Calculated properties

We ran r²SCAN+U on scheelite-type UGeO4 and found that its largest local spin moment inside an integration sphere is 1.71 μB.
We ran r2SCAN on Zr2TiIn2 in C2/m and found that its largest local spin moment inside an integration sphere is 1.13 μB.
When Ta4Nb2Fe7 in R-3m is calculated with r2SCAN, the largest local spin moment inside an integration sphere is 2.71 μB.
We ran r²SCAN+U on CaMnB2O5 in P21/c and found that its largest local spin moment inside an integration sphere is 4.25 μB, its mean spin splitting ⟨ΔE_s⟩ of the filled bands (topmost 1 eV) is 0.005 eV, its average spin splitting within 1 eV above the conduction band minimum is 0.007 eV and its energy by which the best altermagnetic configuration is favored over the best non-altermagnetic one is 0.2 meV per magnetic atom.